Pd₈Zn₂Al (C2/m, no. 12) | r²SCAN | volume per atom: 14.5 Å³ per atom
BaAg₄Se₃ (Cmcm, no. 63) | r²SCAN | volume per atom: 24.2 Å³ per atom